1. molecular N$_{2}$ at an interstitial site in a-Ga-Zn-O (Ga:Zn atomic ratio 1:1), mean over sites next to voids: HSE06 (relaxed in HSE06) (remark: a learned potential made the glass; not checked against measurements; a lower hop is often missed; one hop doesn't show how mobile it is) minimum activation energy for a single N$_{2}$ diffusion jump in the 0 charge state 1.54 eV
2. V_O in amorphous In-Ga-Zn-O (In:Ga:Zn = 1:2:1 at. ratio), average of 4 sites, O surrounded by 2 Ga + 1 Zn: HSE06 (remark: a learned potential made the glass; not checked against measurements) lowest one-hop vacancy diffusion barrier, q = +2 0.80 eV